Relaxed structures from a DFT study of CH3CH2CH adsorbed on Ir(100)

They can include metastable forms and reference structures, such as a clean host or a free molecule. Learned potentials proposed many of the starting structures, and made any amorphous part.

A slab (C3H6Ir80), relaxed in rev-vdW-DF2 with the first 48 atoms held:
89
Lattice="10.9144 0 0 0 10.9144 0 0 0 25" pbc="T T F"
Ir 0 0 6
Ir 2.729 0 6
Ir 5.457 0 6
Ir 8.186 0 6
Ir 0 2.729 6
Ir 2.729 2.729 6
Ir 5.457 2.729 6
Ir 8.186 2.729 6
Ir 0 5.457 6
Ir 2.729 5.457 6
Ir 5.457 5.457 6
Ir 8.186 5.457 6
Ir 0 8.186 6
Ir 2.729 8.186 6
Ir 5.457 8.186 6
Ir 8.186 8.186 6
Ir 1.364 1.364 7.929
Ir 4.093 1.364 7.929
Ir 6.822 1.364 7.929
Ir 9.55 1.364 7.929
Ir 1.364 4.093 7.929
Ir 4.093 4.093 7.929
Ir 6.822 4.093 7.929
Ir 9.55 4.093 7.929
Ir 1.364 6.822 7.929
Ir 4.093 6.822 7.929
Ir 6.822 6.822 7.929
Ir 9.55 6.822 7.929
Ir 1.364 9.55 7.929
Ir 4.093 9.55 7.929
Ir 6.822 9.55 7.929
Ir 9.55 9.55 7.929
Ir 0 0 9.859
Ir 2.729 0 9.859
Ir 5.457 0 9.859
Ir 8.186 0 9.859
Ir 0 2.729 9.859
Ir 2.729 2.729 9.859
Ir 5.457 2.729 9.859
Ir 8.186 2.729 9.859
Ir 0 5.457 9.859
Ir 2.729 5.457 9.859
Ir 5.457 5.457 9.859
Ir 8.186 5.457 9.859
Ir 0 8.186 9.859
Ir 2.729 8.186 9.859
Ir 5.457 8.186 9.859
Ir 8.186 8.186 9.859
Ir 1.364 1.369 11.828
Ir 4.095 1.365 11.828
Ir 6.821 1.361 11.826
Ir 9.548 1.365 11.828
Ir 1.364 4.087 11.827
Ir 4.093 4.091 11.826
Ir 6.821 4.096 11.827
Ir 9.55 4.091 11.825
Ir 1.365 6.821 11.818
Ir 4.089 6.819 11.813
Ir 6.821 6.824 11.812
Ir 9.555 6.82 11.812
Ir 4.086 9.548 11.81
Ir 6.822 9.549 11.815
Ir 9.557 9.548 11.81
Ir 1.364 9.55 11.818
Ir 2.736 2.729 13.648
Ir 10.906 2.729 13.648
Ir 0.001 5.458 13.639
Ir 2.727 5.458 13.639
Ir 5.447 5.479 13.636
Ir 8.198 5.479 13.633
Ir 2.731 8.185 13.638
Ir 5.456 8.185 13.634
Ir 8.188 8.185 13.634
Ir 10.912 8.185 13.638
Ir 0 10.912 13.639
Ir 2.728 10.912 13.639
Ir 5.451 10.892 13.632
Ir 8.192 10.893 13.632
Ir 5.484 2.729 13.713
Ir 8.158 2.732 13.711
C 6.817 2.681 15.324
H 6.831 1.679 15.787
H 6.754 4.765 15.903
C 6.822 3.761 16.375
H 8.975 3.867 16.69
H 5.908 3.644 16.988
C 8.061 3.693 17.276
H 8.146 2.705 17.755
H 8.004 4.454 18.067

A slab (C3H6Ir80), relaxed in rev-vdW-DF2 with the first 48 atoms held:
89
Lattice="10.9144 0 0 0 10.9144 0 0 0 25" pbc="T T F"
Ir 0 0 6
Ir 2.729 0 6
Ir 5.457 0 6
Ir 8.186 0 6
Ir 0 2.729 6
Ir 2.729 2.729 6
Ir 5.457 2.729 6
Ir 8.186 2.729 6
Ir 0 5.457 6
Ir 2.729 5.457 6
Ir 5.457 5.457 6
Ir 8.186 5.457 6
Ir 0 8.186 6
Ir 2.729 8.186 6
Ir 5.457 8.186 6
Ir 8.186 8.186 6
Ir 1.364 1.364 7.929
Ir 4.093 1.364 7.929
Ir 6.822 1.364 7.929
Ir 9.55 1.364 7.929
Ir 1.364 4.093 7.929
Ir 4.093 4.093 7.929
Ir 6.822 4.093 7.929
Ir 9.55 4.093 7.929
Ir 1.364 6.822 7.929
Ir 4.093 6.822 7.929
Ir 6.822 6.822 7.929
Ir 9.55 6.822 7.929
Ir 1.364 9.55 7.929
Ir 4.093 9.55 7.929
Ir 6.822 9.55 7.929
Ir 9.55 9.55 7.929
Ir 0 0 9.859
Ir 2.729 0 9.859
Ir 5.457 0 9.859
Ir 8.186 0 9.859
Ir 0 2.729 9.859
Ir 2.729 2.729 9.859
Ir 5.457 2.729 9.859
Ir 8.186 2.729 9.859
Ir 0 5.457 9.859
Ir 2.729 5.457 9.859
Ir 5.457 5.457 9.859
Ir 8.186 5.457 9.859
Ir 0 8.186 9.859
Ir 2.729 8.186 9.859
Ir 5.457 8.186 9.859
Ir 8.186 8.186 9.859
Ir 1.366 1.359 11.813
Ir 4.093 1.364 11.815
Ir 6.82 1.36 11.813
Ir 9.55 1.362 11.815
Ir 1.373 4.09 11.807
Ir 4.093 4.093 11.817
Ir 6.813 4.09 11.807
Ir 9.55 4.089 11.813
Ir 1.359 6.827 11.832
Ir 4.093 6.827 11.828
Ir 6.827 6.827 11.832
Ir 9.55 6.815 11.828
Ir 4.093 9.543 11.823
Ir 9.55 9.548 11.832
Ir 1.366 9.55 11.821
Ir 6.82 9.55 11.821
Ir 0.027 0.021 13.64
Ir 2.736 0.001 13.638
Ir 5.45 0.001 13.638
Ir 8.159 0.021 13.64
Ir 0.001 2.727 13.634
Ir 2.727 2.728 13.637
Ir 5.459 2.728 13.637
Ir 8.184 2.727 13.634
Ir 0.011 5.428 13.629
Ir 8.175 5.428 13.629
Ir 2.731 5.454 13.638
Ir 5.455 5.455 13.638
Ir 2.721 8.188 13.649
Ir 5.465 8.188 13.649
Ir 8.215 8.18 13.719
Ir 10.886 8.179 13.718
C 9.551 7.965 15.326
H 9.55 6.904 15.636
H 8.655 10.695 15.924
H 10.462 10.691 15.923
C 9.558 10.325 16.464
C 9.554 8.816 16.58
H 8.673 8.501 17.172
H 10.434 8.496 17.171
H 9.56 10.815 17.45

A slab (C3H6Ir80), relaxed in rev-vdW-DF2 with the first 48 atoms held:
89
Lattice="10.9144 0 0 0 10.9144 0 0 0 25" pbc="T T F"
Ir 0 0 6
Ir 2.729 0 6
Ir 5.457 0 6
Ir 8.186 0 6
Ir 0 2.729 6
Ir 2.729 2.729 6
Ir 5.457 2.729 6
Ir 8.186 2.729 6
Ir 0 5.457 6
Ir 2.729 5.457 6
Ir 5.457 5.457 6
Ir 8.186 5.457 6
Ir 0 8.186 6
Ir 2.729 8.186 6
Ir 5.457 8.186 6
Ir 8.186 8.186 6
Ir 1.364 1.364 7.929
Ir 4.093 1.364 7.929
Ir 6.822 1.364 7.929
Ir 9.55 1.364 7.929
Ir 1.364 4.093 7.929
Ir 4.093 4.093 7.929
Ir 6.822 4.093 7.929
Ir 9.55 4.093 7.929
Ir 1.364 6.822 7.929
Ir 4.093 6.822 7.929
Ir 6.822 6.822 7.929
Ir 9.55 6.822 7.929
Ir 1.364 9.55 7.929
Ir 4.093 9.55 7.929
Ir 6.822 9.55 7.929
Ir 9.55 9.55 7.929
Ir 0 0 9.859
Ir 2.729 0 9.859
Ir 5.457 0 9.859
Ir 8.186 0 9.859
Ir 0 2.729 9.859
Ir 2.729 2.729 9.859
Ir 5.457 2.729 9.859
Ir 8.186 2.729 9.859
Ir 0 5.457 9.859
Ir 2.729 5.457 9.859
Ir 5.457 5.457 9.859
Ir 8.186 5.457 9.859
Ir 0 8.186 9.859
Ir 2.729 8.186 9.859
Ir 5.457 8.186 9.859
Ir 8.186 8.186 9.859
Ir 1.367 1.363 11.819
Ir 4.085 1.356 11.81
Ir 6.812 1.363 11.822
Ir 9.547 1.37 11.829
Ir 1.376 4.093 11.818
Ir 4.099 4.093 11.816
Ir 6.838 4.092 11.804
Ir 9.564 4.093 11.817
Ir 1.367 6.822 11.819
Ir 4.085 6.831 11.81
Ir 6.813 6.823 11.821
Ir 9.546 6.816 11.829
Ir 1.366 9.55 11.815
Ir 4.096 9.55 11.822
Ir 6.816 9.55 11.821
Ir 9.552 9.55 11.815
Ir 5.45 0.005 13.642
Ir 0.022 2.727 13.641
Ir 2.736 2.725 13.64
Ir 0.022 5.459 13.641
Ir 2.736 5.461 13.64
Ir 0.004 8.189 13.641
Ir 2.73 8.188 13.64
Ir 5.451 8.18 13.641
Ir 8.185 8.204 13.639
Ir 0.004 10.911 13.64
Ir 2.73 10.913 13.64
Ir 8.186 10.896 13.639
Ir 5.474 2.744 13.709
Ir 8.219 2.693 13.657
Ir 5.474 5.441 13.704
Ir 8.219 5.493 13.659
H 7.625 4.095 14.896
C 6.309 4.093 15.005
C 6.156 4.113 16.509
H 5.072 4.052 16.712
H 6.263 6.27 16.782
H 6.614 3.199 16.925
H 7.829 5.441 16.943
C 6.752 5.361 17.163
H 6.625 5.321 18.253

A slab (C3H6Ir80), relaxed in rev-vdW-DF2 with the first 48 atoms held:
89
Lattice="10.9144 0 0 0 10.9144 0 0 0 25" pbc="T T F"
Ir 0 0 6
Ir 2.729 0 6
Ir 5.457 0 6
Ir 8.186 0 6
Ir 0 2.729 6
Ir 2.729 2.729 6
Ir 5.457 2.729 6
Ir 8.186 2.729 6
Ir 0 5.457 6
Ir 2.729 5.457 6
Ir 5.457 5.457 6
Ir 8.186 5.457 6
Ir 0 8.186 6
Ir 2.729 8.186 6
Ir 5.457 8.186 6
Ir 8.186 8.186 6
Ir 1.364 1.364 7.929
Ir 4.093 1.364 7.929
Ir 6.822 1.364 7.929
Ir 9.55 1.364 7.929
Ir 1.364 4.093 7.929
Ir 4.093 4.093 7.929
Ir 6.822 4.093 7.929
Ir 9.55 4.093 7.929
Ir 1.364 6.822 7.929
Ir 4.093 6.822 7.929
Ir 6.822 6.822 7.929
Ir 9.55 6.822 7.929
Ir 1.364 9.55 7.929
Ir 4.093 9.55 7.929
Ir 6.822 9.55 7.929
Ir 9.55 9.55 7.929
Ir 0 0 9.859
Ir 2.729 0 9.859
Ir 5.457 0 9.859
Ir 8.186 0 9.859
Ir 0 2.729 9.859
Ir 2.729 2.729 9.859
Ir 5.457 2.729 9.859
Ir 8.186 2.729 9.859
Ir 0 5.457 9.859
Ir 2.729 5.457 9.859
Ir 5.457 5.457 9.859
Ir 8.186 5.457 9.859
Ir 0 8.186 9.859
Ir 2.729 8.186 9.859
Ir 5.457 8.186 9.859
Ir 8.186 8.186 9.859
Ir 1.365 1.366 11.828
Ir 4.091 1.364 11.825
Ir 6.82 1.36 11.812
Ir 9.548 1.358 11.81
Ir 1.361 4.093 11.826
Ir 4.096 4.093 11.827
Ir 6.824 4.093 11.812
Ir 9.549 4.093 11.815
Ir 1.365 6.82 11.828
Ir 4.091 6.821 11.826
Ir 6.819 6.825 11.813
Ir 9.548 6.828 11.81
Ir 6.821 9.55 11.818
Ir 1.369 9.55 11.828
Ir 4.087 9.55 11.827
Ir 9.55 9.55 11.818
Ir 2.729 0.008 13.648
Ir 8.185 0.002 13.638
Ir 10.912 0 13.639
Ir 5.479 2.717 13.633
Ir 8.185 2.727 13.634
Ir 10.893 2.722 13.632
Ir 5.479 5.468 13.636
Ir 8.185 5.459 13.634
Ir 10.893 5.463 13.632
Ir 2.729 8.178 13.648
Ir 5.459 8.188 13.639
Ir 8.185 8.184 13.638
Ir 10.912 8.186 13.639
Ir 5.458 10.913 13.639
Ir 2.732 2.756 13.711
Ir 2.73 5.43 13.713
C 2.683 4.097 15.324
H 1.682 4.085 15.788
H 4.769 4.148 15.899
C 3.765 4.09 16.373
H 3.852 1.937 16.699
H 3.656 5.008 16.982
C 3.689 2.856 17.281
H 2.702 2.784 17.764
H 4.453 2.91 18.069
